Computed values

Compound & Symmetry & Case & Theory & Remark & Result \\
\hline
cobalt aluminide & Pm-3m, #221 & uniaxial strain ε$_{zz}$, z ⊥ (100), ε$_{xx}$ = ε$_{yy}$ = ε$_{xy}$ = 0 & DFT-PBEsol & past the first instability in r2SCAN & true stress σ at a tensile strain of 30% 33.6 GPa; true stress σ at a tensile strain of 33% 34.9 GPa; true stress σ at a tensile strain of 36% 36.1 GPa; true stress σ at a tensile strain of 39% 37.1 GPa; true stress σ at a tensile strain of 42% 38.0 GPa; true stress σ at a tensile strain of 45% 38.7 GPa \\
scandium trialuminide & Pm-3m, #221 & L1_2 structure, at 4 GPa hydrostatic pressure, uniaxial tension along [100], other stresses relaxed, stress and strain measured from the pressurized state & RPBE & - & true stress σ at a tensile strain of 1% 1.85 GPa; true stress σ at a tensile strain of 2.5% 4.48 GPa; true stress σ at a tensile strain of 5% 8.31 GPa; true stress σ at a tensile strain of 7.5% 11.5 GPa; true stress σ at a tensile strain of 10% 13.6 GPa; true stress σ at a tensile strain of 12.5% 14.7 GPa \\
tungsten & Im-3m, #229 & periodically ordered alloy containing 1 In_W per 16 W lattice sites, neutral W$_{15}$In supercell, space group Pm-3m, uniaxial tension along [100], transverse stresses relaxed & RPBE & - & true stress σ at a tensile strain of 1% 3.19 GPa; true stress σ at a tensile strain of 2.5% 7.55 GPa; true stress σ at a tensile strain of 5% 13.6 GPa; true stress σ at a tensile strain of 7.5% 17.7 GPa; true stress σ at a tensile strain of 10% 19.7 GPa; true stress σ at a tensile strain of 12.5% 20.3 GPa \\
hafnium nitride & Fm-3m, #225 & under [111] uniaxial tensile stress & RPBE & - & true stress σ at a tensile strain of 15% 41.8 GPa; true stress σ at a tensile strain of 17.5% 48.3 GPa \\